Calculations on MoTiSe$_3$Te (space group Cm, no. 8) (on the lattice of HfTiSe3Te) with LDA yield a density of states within about 0.2 eV of the Fermi energy of 0.921 states/eV per atom. Calculations on V$_3$NbFe$_2$ (space group P4/mmm, no. 123) with LDA+SOC yield a density of states within about 0.2 eV of the Fermi energy of 1.416 states/eV per atom, a largest local magnetic moment (spin contribution) of 0.665 μ_B and a maximum magnitude of the site-projected orbital moment of 0.011 μ_B. Calculations on Sc2Si3 (space group Immm) (on the lattice of Sc2Ge3) with PBEsol yield a density of states within about 0.2 eV of the Fermi energy of 0.418 states/eV per atom. With HSE06, we obtain for Sc$_4$Ti$_2$N (space group I4/mmm, no. 139) a density of states within about 0.2 eV of the Fermi energy of 0.411 states/eV per atom, a DOS spin polarization near E$_F$ of -52.02 % and a largest local magnetic moment (spin contribution) of 1.596 μ_B. With rev-vdW-DF2, we obtain for VSnSe$_3$Te (space group Pm, no. 6) a density of states within about 0.2 eV of the Fermi energy of 0.573 states/eV per atom, a DOS spin polarization near E$_F$ of 12.62 % and a largest local magnetic moment (spin contribution) of 0.505 μ_B. Calculations on Lu$_3$ScHfN$_4$ (space group Cm, no. 8) (+3% shear strain between [010] and [100]) with PBEsol yield a density of states within about 0.2 eV of the Fermi energy of 0.294 states/eV per atom, a strain-induced change in total energy of 4.136 meV per atom and a shearing stress (τ) of 3.225 GPa. Calculations on Y$_3$MnO (space group P4/mbm, no. 127) with PBEsol yield a density of states within about 0.2 eV of the Fermi energy of 0.941 states/eV per atom, a DOS spin polarization near E$_F$ of -23.45 %, an arithmetic mean of the Voigt and Reuss shear moduli of 45.41 GPa, an aggregate Young's modulus Y (VRH) of 113.9 GPa, an elastic tensor component C$_{11}$ of 144.6 GPa and an elastic tensor component C$_{12}$ of 42.16 GPa. With r2SCAN, we obtain for CuNiO$_2$ (space group I4$_1$22, no. 98) (+3% biaxial strain in the (100) plane) a density of states within about 0.2 eV of the Fermi energy of 0.636 states/eV per atom and an average in-plane stress (tensile positive) of 6.339 GPa. With PBEsol, we obtain for Hf2Ti2In (space group Pmmm) (-2% biaxial strain in the (001) plane) a density of states within about 0.2 eV of the Fermi energy of 1.452 states/eV per atom and an average in-plane stress (tensile positive) of -1.513 GPa. With r2SCAN, we obtain for Pd$_3$Zn (space group Imm2, no. 44) a density of states within about 0.2 eV of the Fermi energy of 0.459 states/eV per atom and an average Fermi velocity of 5.886 10⁵ m/s. Calculations on La2Er2In2O (space group I4/mmm) with r2SCAN (remark: doubtful: the average over energy may be far from the value at the Fermi level itself, and can even change the other way) yield a density of states within about 0.2 eV of the Fermi energy of 1.609 states/eV per atom. Calculations on Co$_4$Ga$_3$Sn (space group R-3m, no. 166) with MVS yield a density of states within about 0.2 eV of the Fermi energy of 0.400 states/eV per atom, a DOS spin polarization near E$_F$ of 16.22 % and a largest local magnetic moment (spin contribution) of 0.795 μ_B. Calculations on Sr$_2$CuO$_2$Cl$_2$ (space group I4/mmm, no. 139) (+3% uniaxial strain along [110], other dimensions held) with PBEsol yield a density of states within about 0.2 eV of the Fermi energy of 0.134 states/eV per atom, a strain-induced change in total energy of 7.461 meV per atom and an applied uniaxial stress (σ > 0 for tension) of 4.682 GPa. Calculations on HfZr$_5$GaSb$_2$ (space group Amm2, no. 38) (-2% biaxial strain in the (001) plane) with vdW-DF3-opt1 yield a density of states within about 0.2 eV of the Fermi energy of 0.349 states/eV per atom. With vdW-DF-C09, we obtain for Ti$_2$TaIr (space group P4$_2$/mmc, no. 131) a density of states within about 0.2 eV of the Fermi energy of 1.053 states/eV per atom. With LDA, we obtain for Cu$_2$Au$_3$Ge (space group Cmmm, no. 65) (on the lattice of Cu2Au3Sn) a density of states within about 0.2 eV of the Fermi energy of 0.320 states/eV per atom.